Computed values

[HSE06] CaMgAu2Sn in I-4m2: bulk modulus K = 65 GPa
[TPSSh] KLa₂FeO₆ in R3̄, rhombohedral: calculated band gap = 1.8 eV
[TM] Hf₄PtCu in P4/mmm, tetragonal: cell volume per atom = 19 Å^3/atom
[MS1] Y2Fe4Si3Ge in Amm2, -2.4% biaxial strain in the (001) plane: DOS within ~0.2 eV of E_F = 0.967 states/eV per atom
[HSEsol] In₃Al₂P₂Sb₃ in R3m, rhombohedral, +3% uniaxial strain along [1-100]: calculated band gap = 0.0 eV
[PBEsol] Ti2BC in Amm2: cell volume per atom = 10 Å^3/atom
[LDA] Co₄Ni₂AlIn₅ in I4/mmm, tetragonal: DOS within ~0.4 eV of E_F = 0.687 states/eV per atom
[r²SCAN+rVV10] NbNi₄ in I4/m, tetragonal: calculated band gap = 0.0 eV
[HSEsol] TiPt₂Ag in I4/mmm, tetragonal: lowest zone-centre optic mode frequency (negative when imaginary) = 123.5 1/cm
[r2SCAN] WVTe₄ in Amm2, orthorhombic: maximum atom-resolved spin moment = 1.255 μ_B
[HSE06+D3] Sr2CdI6 in P-31m: highest Gamma-point phonon wavenumber of the calculated cell = 137.2 1/cm
[HSE06] Tl₂CdPbBr₆ in R3, rhombohedral, on the lattice of Tl2SrPbBr6: calculated band gap = 3.1 eV
[BEEF-vdW] SnSbSe in Pmn2₁, orthorhombic: cell volume per atom = 33 Å^3/atom
[EAM (force field)] Co₄Pd₅ in I4/mmm, tetragonal: cell volume per atom = 13 Å^3/atom
[r2SCAN] Ti₄N₃ in Cmmm, orthorhombic, -2.25% uniaxial strain along [010] (remark: without LO-TO splitting): maximum zone-center phonon frequency (no LO-TO splitting) = 646 1/cm
[WC] Cu₃Al₃SiSe₈ in P4̄, tetragonal: calculated band gap = 1.3 eV
[optB88-vdW] CaCd₂Zn₂Te₅ in R3m, rhombohedral (remark: doubtful: it includes the strain energy of another functional's geometry): ΔH_f = -0.6 eV atom⁻¹
[r2SCAN] Ag₅BiF₈ in C2/m, monoclinic (remark: without LO-TO splitting): maximum zone-center phonon frequency (no LO-TO splitting) = 405 1/cm
[r²SCAN-L] Ta₂Zr₂Ru in I4/mmm, tetragonal, on the lattice of Ta2Nb2Ru: DOS within ~0.2 eV of E_F = 0.935 states/eV per atom
[HSE06+D3(BJ)] KSnFI₂ in P2₁/m, monoclinic, -3% biaxial strain in the (001) plane: calculated min. direct gap = 3.475 eV, ΔE vs. the undeformed cell = 6.203 meV/atom, ⟨σ_∥⟩ (tension positive) = -1.173 GPa
[rVV10] SnGe₂ in P3̄m1, trigonal, +1% biaxial strain in the (0001) plane: calculated band gap = 0.0 eV
[r2SCAN] CaMg₅As₄ in P3̄m1, trigonal, -3% biaxial strain in the (10-10) plane: ΔE vs. the undeformed cell = 13.75 meV/atom, ⟨σ_∥⟩ (tension positive) = -3.464 GPa
[LDA] TiSn in I4/mmm, tetragonal: calculated band gap = 0.0 eV
[LDA] Ga₂AlN₂P in P3m1, trigonal, +1% biaxial strain in the (11-20) plane: DOS within ~0.2 eV of E_F = 0.086 states/eV per atom